Calculations on Al1 Fe4 Si2 V1 in R$\bar{3}$m (R$\bar{3}$m ordered phase, 50% dissimilar pairs) with vdW-DF2 (remark: doubtful: it includes the strain energy of another functional's geometry) yield an energy relative to the R$\bar{3}$m ordering with 100% unlike pairs of 43.29 meV atom⁻¹.